First-principles data

At the HSE06 hybrid DFT level, S on Si's site with added H near the interface of SiO2 on Si0.75Ge0.25(001) strained to Si (3.9 Å into the Si0.75Ge0.25 from interface 1) (remark: one site in one model; not checked against measurements) shows a binding energy (positive if bound) relative to a free H atom (charge +1 before and after) of 2.78 eV, a binding energy (positive if bound) relative to a free H atom (charge 0 before and after) of 2.54 eV, a binding energy (positive if bound) relative to a free H atom (Fermi level at the VBM of Si0.75Ge0.25) of 2.78 eV, a binding energy (positive if bound) relative to a free H atom (Fermi level at mid-gap of Si0.75Ge0.25) of 2.78 eV and a binding energy (positive if bound) relative to a free H atom (Fermi level at the CBM of Si0.75Ge0.25) of 2.54 eV.
At the HISS level, N in place of O with additional H near the interface of amorphous SiO2 atop amorphous InGaZnO4 in model 2 (1.8 Å into the amorphous SiO2 from interface 1) (remark: one site in one model; the passivant doesn't stay bonded at the defect; includes a wider rearrangement of the stack; an unsure charge correction; not checked against measurements) shows a binding energy (positive if bound) relative to a free H atom (Fermi level at the VBM of amorphous InGaZnO4) of 6.97 eV.
According to HSE06 hybrid DFT, C substituting for O, with extra H, close to the interface of amorphous Al2O3 with bixbyite-type In2O3(001) (6.2 Å into the bixbyite In2O3 from interface 1) (remark: one site in one model; includes a wider rearrangement of the stack; not checked against measurements) has a binding energy (positive if bound) relative to a free H atom (charge +3 before and after) of 3.13 eV, a binding energy (positive if bound) relative to a free H atom (charge +2 before and after) of 2.50 eV and a binding energy (positive if bound) relative to a free H atom (Fermi level at the CBM of bixbyite In2O3) of 3.19 eV.
According to HSE06 hybrid DFT, a Ga vacancy with added H near the interface of pseudomorphic Al0.25Ga0.75N on GaN(0001) (4.2 Å into the Al0.25Ga0.75N from interface 1, the Ga face, (0001), of GaN against Al0.25Ga0.75N) (remark: one site in one model; the defect moves or rebonds away from this site; not checked against measurements) has a binding energy (positive if bound) relative to a free H atom (charge +4 before and after) of 4.63 eV, a binding energy (positive if bound) relative to a free H atom (charge +3 before and after) of 4.13 eV, a binding energy (positive if bound) relative to a free H atom (charge +2 before and after) of 3.86 eV and a binding energy (positive if bound) relative to a free H atom (Fermi level at the VBM of GaN) of 4.63 eV.
According to HSE06 hybrid DFT, an O-vacancy–H complex near the interface of SiO2 on the basal polar faces of 4H-SiC (3.1 Å into the amorphous SiO2 from interface 1, the Si face, (0001), of 4H-SiC against SiO2) (remark: one site in one model; the passivant doesn't stay bonded at the defect; not checked against measurements) has a binding energy (positive if bound) relative to a free H atom (charge +2 before and after) of 2.01 eV.
At the r2SCAN meta-GGA level, an O vacancy with added H near the interface of amorphous Al2O3 on β-Ga2O3(-201) (1.4 Å into the amorphous Al2O3 from interface 1) (remark: one site in one model; not checked against measurements) shows a binding energy (positive if bound) relative to a free H atom (charge +1 before and after) of 4.03 eV and a binding energy (positive if bound) relative to a free H atom (Fermi level at the CBM of β-Ga2O3) of 3.69 eV.
At the r2SCAN meta-GGA level, C on As's site with added H near the interface of Al2O3 on As-terminated In0.5Ga0.5As(001) (3.8 Å into the In0.5Ga0.5As from interface 1, the upper As-terminated (001) face of In0.5Ga0.5As against Al2O3) (remark: one site in one model; not checked against measurements) shows a binding energy (positive if bound) relative to a free H atom (charge -1 before and after) of 2.31 eV, a binding energy (positive if bound) relative to a free H atom (Fermi level at the VBM of In0.5Ga0.5As) of 3.18 eV, a binding energy (positive if bound) relative to a free H atom (Fermi level at mid-gap of In0.5Ga0.5As) of 3.08 eV and a binding energy (positive if bound) relative to a free H atom (Fermi level at the CBM of In0.5Ga0.5As) of 2.99 eV.
According to HISS, aluminum on the gallium site with added hydrogen near the interface of a-Al2O3 on a-InGaZnO4 (2.6 Å into the amorphous InGaZnO4 from interface 2) (remark: one site in one model; not checked against measurements) has a binding energy (positive if bound) relative to a free H atom (Fermi level at the VBM of amorphous InGaZnO4) of 6.44 eV, a binding energy (positive if bound) relative to a free H atom (Fermi level at mid-gap of amorphous InGaZnO4) of 4.66 eV and a binding energy (positive if bound) relative to a free H atom (Fermi level at the CBM of amorphous InGaZnO4) of 2.88 eV.